Formula & Space group & System & Theory & Density of states within about 0.4 eV of the Fermi level [states/eV per atom] \\
\hline
A15 V3Ge & Pm-3n & Sb substituting for Ge, 1 in 8 & PBEsol & 1.231 \\
TiNbMo5 & Fmm2 & Cr substituting for Mo (site 4 of 5), 5% Cr & r²SCAN & 0.792 \\